Computed values

We ran rev-vdW-DF2//r2SCAN+rVV10 on the etch step *NiBr + *Br → NiBr2(g) (the Ni is an adatom, and takes Br from the terrace) on NiAl(110) with a terrace Br coverage of 1.1 nm⁻² (surface unit cell of 0.92 nm²) (remark: not checked against measurements; the open-shell product is less sure) and found that its overall barrier including desorption (largest rise from any state to a later one) is 2.99 eV.
We ran HSE06 hybrid DFT on one absorbed water molecule (undissociated or split into a hydroxyl pair) in an amorphous oxide with cation ratio In:Ga:Zn = 10:1:1 (at a site beside a void where it rests at charge 0 as two hydroxyls, with O bonded to In at 2.26 Å, In at 2.32 Å, In at 2.33 Å, and O bonded to In at 2.15 Å, In at 2.18 Å, Fermi level at the conduction band minimum, against water vapour) (remark: a learned potential made the glass; not checked against measurements, and a related check on crystals missed; without dispersion; one site in one model) and found that its formation energy of the defect in the 0 charge state is -1.17 eV.
When GaAs (space group F-43m) (in compression along [111], other stresses relaxed) is calculated with r2SCAN meta-GGA, the min. phonon freq. (12% compressive strain, small-supercell q-points, excl. Γ acoustic modes, imaginary if < 0) is 1.66 THz and the min. phonon freq. (18% compressive strain, small-supercell q-points, excl. Γ acoustic modes, imaginary if < 0) is 1.65 THz.
We ran r2SCAN meta-GGA on an O atom (bonded to 1 In and 2 Ga at 1.79 to 2.11 Å) in amorphous multicomponent oxide with In, Ga and Zn cations in a mole ratio of 2:3:1 (quenched structure 2, no defects) (remark: such values missed their lab check; a learned potential made the glass; the sign means little, as η is near 1) and found that its C_Q(¹⁷O) is -4.63 MHz and its electric field gradient asymmetry parameter is 0.92.
We ran r2SCAN meta-GGA on Ti-doped In2O3 (Ia-3, 9.5×10²⁰ cm⁻³, 3.12% of In sites substituted) (ordered array of neutral impurities, 6 nearest-neighbor O, pure host's r2SCAN lattice, local symmetry 2, spin-orbit coupling neglected) (remark: not checked against measurements; another form is close in energy, and other methods may prefer it) and found that its EF − EC is 1.154 eV.
When an antiparallel bilayer of boron phosphide on MoS2 in AbA Ba stacking (sites labeled bottom to top, uppercase for anions and lowercase for cations, strained to the same lattice parameter) is calculated with HSE06-D3(BJ) on r2SCAN+rVV10 geometries (remark: not checked against measurements), the dipole potential step (upper vacuum relative to lower vacuum) is 100.7 mV.
We ran r2SCAN meta-GGA on an In atom (bonded to 5 O and 1 H; to 5 O without the defect; 2.02 Å from the defect) at interstitial H (charge -1; as H on metal; nearest metals In at 2.0 Å, In at 2.0 Å, In at 2.7 Å, In at 3.1 Å and In at 3.2 Å) in amorphous ternary oxide containing indium and zinc in a mole ratio of 5 to 1 (remark: such values missed their lab check, which had only other elements; a learned potential made the glass; usually not the lowest form at this charge; includes a lasting rearrangement of the glass) and found that its QCC C_Q for In-115 is 90 MHz and its electric field gradient asymmetry parameter is 0.70.
When Sr-doped rock-salt MgO (4 Sr replacing Mg in 16 formula units) (monoclinic Cm, one special quasirandom structure, stress-free, pseudocubic axes a ≤ b ≤ c) is calculated with DFT (PBEsol) (remark: the same calculation in r2SCAN+rVV10 missed its lab check; the cell is polar, so this may be a frozen ferroelectric's response; its symmetry isn't settled), the soft phonon frequency for polarization along a is 20 cm^-1, the frequency of the soft mode polarized along b is 20 cm^-1, the frequency of the c-polarised soft phonon is 96 cm^-1, the relative weight of the soft mode in the phonon part of the permittivity (E ∥ a) is 0.89, the soft-mode fraction of the ionic dielectric tensor component ε_ion,bb is 0.89 and the soft-mode fraction of the ionic dielectric constant along c is 0.35.
When the gas-phase reaction Cr(CO)5(PMe3) → Cr(CO)4(PMe3) + CO is calculated with r2SCAN-D4//PBE0-D3(BJ) (remark: this method missed its lab check), the reaction enthalpy for bond cleavage at 298 K is 196.3 kJ mol⁻¹.
When MoCl5 adsorbed on a full inhibitor layer of (dimethylamino)dimethyl(octyl)silane (bound by SiMe2(nOct)(NMe2) → SiC11H26N* + CH3*; 1.3 per nm²), less one molecule per cell, on clean W(110) (1.48 nm² surface unit cell) is calculated with rev-vdW-DF2//r2SCAN+rVV10 (remark: not checked against measurements; the inhibitors move aside, over an unknown barrier), the molecular adsorption energy, E(surface + molecule) − E(surface) − E(molecule) is -6.33 eV.
When a surface Mo atom (bonded to H, 2 O and 10 Mo; 1.1 Å below the adsorbate-free surface's top heavy atom) beside adsorbed atomic H on Mo(110), with half a layer of O in threefold hollows (2×1) (coverage 0.89 per nm²) is calculated with r2SCAN on r2SCAN+rVV10 geometries, the Bader charge on Mo in the ground state is 0.73 e and the Bader atomic charge q(Mo) in the core-hole final state, hole charge counted is 0.26 e.
When Li2In (space group Cmcm) (r²SCAN meta-GGA geometry, axes labelled b, a, c from longest to shortest) is calculated with PBEsol + Boltzmann transport with a constant mean free path (remark: not checked against measurements), the three-axis-averaged transverse orbital Δρ/ρ(0) at Bℓ = 100 T nm (ℓ the mean free path) is 1.8 %, the three-axis-averaged transverse orbital Δρ/ρ(0) at Bℓ = 1000 T nm (ℓ the mean free path) is 36 %, the three-axis-averaged longitudinal orbital magnetoresistance at Bλ = 100 T·nm is 0.47 % and the three-axis-averaged longitudinal orbital magnetoresistance at Bλ = 1000 T·nm is 12 %.